Simulation summary

[r²SCAN+U] Cu3Cr4P6O24 (space group P-1): single-crystal elastic constant C45 = -3.0 GPa, single-crystal elastic constant C46 = 0.2 GPa, single-crystal elastic constant C56 = 7.1 GPa
[r2SCAN] Cr3Se2S2 (space group C2/m): single-crystal elastic constant C46 = -9.6 GPa
[r2SCAN] PdRh (space group R-3m): single-crystal elastic constant C11 = 359 GPa, single-crystal elastic constant C12 = 176 GPa, single-crystal elastic constant C13 = 148 GPa, single-crystal elastic constant C33 = 378 GPa, single-crystal elastic constant C44 = 78.2 GPa, single-crystal elastic constant C14 = 27.5 GPa
[r2SCAN] Sc6Zn2CO (space group Fm-3m): single-crystal elastic constant C11 = 216 GPa, single-crystal elastic constant C12 = 47.9 GPa, single-crystal elastic constant C44 = 83.8 GPa
[r²SCAN+rVV10] InLa5Se4 (space group I4/m): single-crystal elastic constant C11 = 144 GPa, single-crystal elastic constant C12 = 35.8 GPa, single-crystal elastic constant C13 = 18.2 GPa, single-crystal elastic constant C33 = 161 GPa, single-crystal elastic constant C44 = 19.9 GPa, single-crystal elastic constant C66 = 38.7 GPa
[r2SCAN] ZrTiAu4 (space group P4/mmm): single-crystal elastic constant C11 = 175 GPa, single-crystal elastic constant C12 = 164 GPa, single-crystal elastic constant C13 = 120 GPa, single-crystal elastic constant C33 = 274 GPa, single-crystal elastic constant C44 = 68.3 GPa, single-crystal elastic constant C66 = 106 GPa
[r²SCAN+U+rVV10] NiC4O4·4H2O (space group C2/c): single-crystal elastic constant C46 = -4.3 GPa
[r²SCAN+U] MgCrV(PO4)2F2 (space group P-1): single-crystal elastic constant C24 = 6.1 GPa, single-crystal elastic constant C25 = -24.4 GPa, single-crystal elastic constant C26 = -22.9 GPa, single-crystal elastic constant C34 = 1.3 GPa, single-crystal elastic constant C35 = -0.8 GPa, single-crystal elastic constant C36 = -4.3 GPa
[r2SCAN] Au4CaSi2 (space group Cmmm): single-crystal elastic constant C44 = 35.2 GPa, single-crystal elastic constant C55 = 10.7 GPa, single-crystal elastic constant C66 = 37.7 GPa
[r2SCAN] wolframite-type TaGaO4 (space group P2/c): single-crystal elastic constant C44 = 93.7 GPa, single-crystal elastic constant C55 = 120 GPa, single-crystal elastic constant C66 = 84.3 GPa, single-crystal elastic constant C15 = -15.0 GPa, single-crystal elastic constant C25 = -36.6 GPa, single-crystal elastic constant C35 = -19.4 GPa
[r2SCAN] Ga10NiLa2 (space group I4/mmm): single-crystal elastic constant C11 = 133 GPa, single-crystal elastic constant C12 = 55.7 GPa, single-crystal elastic constant C13 = 50.4 GPa, single-crystal elastic constant C33 = 154 GPa, single-crystal elastic constant C44 = 45.5 GPa, single-crystal elastic constant C66 = 43.6 GPa
[r2SCAN] PtSr2N2 (space group I4/mmm): single-crystal elastic constant C11 = 124 GPa, single-crystal elastic constant C12 = 45.9 GPa, single-crystal elastic constant C13 = 42.2 GPa, single-crystal elastic constant C33 = 209 GPa, single-crystal elastic constant C44 = 32.1 GPa, single-crystal elastic constant C66 = 53.4 GPa
[r²SCAN+rVV10] ZnC6H2O4N2·2H2O (space group P-1): single-crystal elastic constant C24 = 3.2 GPa, single-crystal elastic constant C25 = -9.8 GPa, single-crystal elastic constant C26 = -9.8 GPa, single-crystal elastic constant C34 = -10.6 GPa, single-crystal elastic constant C35 = -33.2 GPa, single-crystal elastic constant C36 = -7.7 GPa
[r2SCAN] ZnIrCoTa (space group F-43m): single-crystal elastic constant C11 = 290 GPa, single-crystal elastic constant C12 = 200 GPa, single-crystal elastic constant C44 = 127 GPa
[r2SCAN] Cu3Hf (space group Pmmn): single-crystal elastic constant C44 = 50.5 GPa, single-crystal elastic constant C55 = 26.6 GPa, single-crystal elastic constant C66 = 46.0 GPa
[r2SCAN] Co2CaGeC (space group Cmcm): single-crystal elastic constant C44 = 62.1 GPa, single-crystal elastic constant C55 = 98.5 GPa, single-crystal elastic constant C66 = 72.1 GPa
[r²SCAN+rVV10] Sn3Te4 (space group C2/m): single-crystal elastic constant C11 = 59.7 GPa, single-crystal elastic constant C12 = 27.1 GPa, single-crystal elastic constant C13 = 24.4 GPa, single-crystal elastic constant C22 = 63.4 GPa, single-crystal elastic constant C23 = 24.7 GPa, single-crystal elastic constant C33 = 37.1 GPa
[r2SCAN] Sr2Ir4GaGe3 (space group P-4m2): single-crystal elastic constant C11 = 203 GPa, single-crystal elastic constant C12 = 99.3 GPa, single-crystal elastic constant C13 = 108 GPa, single-crystal elastic constant C33 = 189 GPa, single-crystal elastic constant C44 = 55.3 GPa, single-crystal elastic constant C66 = 60.9 GPa
[r2SCAN] Ca4SrP8 (space group C2/m): single-crystal elastic constant C11 = 112 GPa, single-crystal elastic constant C12 = 26.4 GPa, single-crystal elastic constant C13 = 30.0 GPa, single-crystal elastic constant C22 = 109 GPa, single-crystal elastic constant C23 = 24.7 GPa, single-crystal elastic constant C33 = 107 GPa
[r2SCAN] GaRhTh (space group P-62m): single-crystal elastic constant C11 = 167 GPa, single-crystal elastic constant C12 = 85.9 GPa, single-crystal elastic constant C13 = 114 GPa, single-crystal elastic constant C33 = 203 GPa, single-crystal elastic constant C44 = 46.8 GPa
[r2SCAN] Li6AsS5I (space group Cc): single-crystal elastic constant C46 = -1.0 GPa
[r2SCAN] RuCrAs (space group Pnma): single-crystal elastic constant C11 = 205 GPa, single-crystal elastic constant C12 = 94.8 GPa, single-crystal elastic constant C13 = 104 GPa, single-crystal elastic constant C22 = 284 GPa, single-crystal elastic constant C23 = 126 GPa, single-crystal elastic constant C33 = 332 GPa
[r2SCAN] AgGa2Al (space group R3m) (remark: elastically unstable): single-crystal elastic constant C11 = 81.2 GPa, single-crystal elastic constant C12 = 67.1 GPa, single-crystal elastic constant C13 = 78.5 GPa, single-crystal elastic constant C33 = 105 GPa, single-crystal elastic constant C44 = 12.3 GPa, single-crystal elastic constant C14 = -12.9 GPa
[r2SCAN] FeSi4As4 (space group P1): single-crystal elastic constant C45 = 9.4 GPa, single-crystal elastic constant C46 = -6.6 GPa, single-crystal elastic constant C56 = 0.8 GPa